Calculated properties

Q: What does LAK on r2SCAN geometries give for an O atom (bonded to 1 In, 1 Ga and 1 Zn at 1.78 to 2.06 Å) in a-InGaZnO₄ (low density, 4.75 g/cc) (quenched, defect-free, sample ID 1) (remark: such values missed their lab check; a learned potential made the glass)?
A: The ¹⁷O C_Q is 4.25 MHz.